1. half-Heusler TmNiBi: r2SCAN meta-GGA average on-site force constant of Tm 130 N/m, average on-site force constant of Ni 92 N/m, average on-site force constant of Bi 144 N/m
2. γ-K2CO3: r2SCAN meta-GGA average on-site force constant of K 46 N/m, average on-site force constant of C 866 N/m, average on-site force constant of O 359 N/m
3. BaFe(BO3)2 (space group P-1): r2SCAN+U average on-site force constant of Ba 85 N/m, average on-site force constant of Fe 313 N/m, average on-site force constant of B 555 N/m, average on-site force constant of O 292 N/m
4. Ni5 O15 Sr6 (space group #155): r2SCAN+U average on-site force constant of Sr 108 N/m, average on-site force constant of Ni 503 N/m, average on-site force constant of O 194 N/m
5. C6 Cs2 Mn1 N6 Na1 (space group #14): r2SCAN meta-GGA average on-site force constant of Cs 19 N/m, average on-site force constant of Na 48 N/m, average on-site force constant of Mn 438 N/m, average on-site force constant of C 687 N/m, average on-site force constant of N 613 N/m
6. Ag1 B2 O6 Sr2 (space group #12): r2SCAN meta-GGA average on-site force constant of Ag 216 N/m, average on-site force constant of Sr 102 N/m, average on-site force constant of B 596 N/m, average on-site force constant of O 286 N/m
7. P1 S4 Sc1 (space group #2): r2SCAN+rVV10 average on-site force constant of Sc 131 N/m, average on-site force constant of P 379 N/m, average on-site force constant of S 159 N/m
8. Mn1 P2 S6 (space group #5): r2SCAN+rVV10 average on-site force constant of Mn 184 N/m, average on-site force constant of P 374 N/m, average on-site force constant of S 150 N/m